First-principles data

clean (100) surface of TiN, reaction Ru(EtCp)(NC4H4) → C11H12NRu* + H* (by C-H scission, with the H going to the surface's N; Ru(EtCp)(NC4H4) = (ethylcyclopentadienyl)(pyrrolyl)ruthenium), 1.16 nm² surface unit cell by RPBE//r2SCAN+rVV10 (remark: r2SCAN+rVV10 missed its lab check on barriers; a lower, reacted state exists; crowded by its periodic images) -> activation energy from the adsorbed state 1.40 eV